First-principles data

## tetragonal Ba2CaCu2ZnO6 in #123
WC results
density of states within about 0.4 eV of the Fermi level: 0.138 states/eV per atom

## omega-tungsten diboride, substitutional gallium on the boron site (site 2 of 3), 1-in-32 replacement
HSE06 results
density of states within about 0.4 eV of the Fermi level: 0.223 states/eV per atom

## hexagonal Cu3Sn intermetallic in #194, substitutional tungsten on the copper site, 1-in-18 replacement
GGA-PBEsol results
density of states within about 0.4 eV of the Fermi level: 0.359 states/eV per atom

## hexagonal La2Cu3Al intermetallic in #194, neutral copper on the aluminum site, 36-atom simulation cell, with respect to the elemental phases
MACE-MPA-0 (machine-learned potential) results
formation energy: 0.90 eV

## Au3Ag in P-6m2
MS0 results
remark: doubtful: it includes the strain energy of another functional's geometry
formation energy: 0.00 eV/atom

## trigonal dimanganese nitride in #162, substitutional carbon on the nitrogen site (site 1 of 2), 1-in-9 replacement
SevenNet-l3i5 (machine-learned potential) results
substitution energy: 0.18 eV

## stibnite antimony trisulfide, substitutional tantalum on the antimony site (5-fold site), 1-in-16 replacement
mBEEF results
remark: doubtful: it includes the strain energy of another functional's geometry
substitution energy: -0.25 eV

## In2Ga3P4As in Imm2
MACE-MPA-0 (machine-learned potential) results
volume: 23.7 Å³/atom

## orthorhombic ordered Ta0.25Nb0.75Pt3 in #42
HSE06 results
remark: doubtful: it includes the strain energy of another functional's geometry
formation energy: -0.83 eV/atom

## tetragonal lanthanum ruthenium germanide (LaRu2Ge2) in #139, (100) surface plane, 6.4 Å thick layer
PBEsol+DMFT results
largest lasting moment of a d shell in the paramagnet: 0.163 μB
largest instantaneous moment of a d shell: 1.499 μB
mass enhancement of the quasiparticles: 1.159

## PdTeI2, sheet
r²SCAN results
calculated widest gap near the Fermi level: 0.512 eV
calculated gap between filled and empty levels: 0.512 eV

## tetragonal strontium yttrium antimonide (SrYSb) in #139, (100) surface plane, 9.5 Å thick layer
LDA results
work function: 2.29 eV

## FrGaS2 in C2/c, (001) surface, 10.9 Å film
TASK results
ionization energy: 5.40 eV

## tetragonal plutonium ruthenium silicide (PuRu2Si2) in #139
LDA results
density of states within about 0.2 eV of the Fermi level: 2.283 states/eV per atom
spin polarisation near the Fermi level: 76.74 %
largest spin moment on one atom: 4.797 μB

## orthorhombic hafnium arsenide (HfAs) in #63, (001) surface plane, 10.9 Å thick layer
optB86b-vdW results
density of states within about 0.2 eV of the Fermi level: 0.543 states/eV per atom

## ScPd7As2 in I4/mmm, (100) surface, 8.0 Å film
r²SCAN results
density of states within about 0.2 eV of the Fermi level: 0.423 states/eV per atom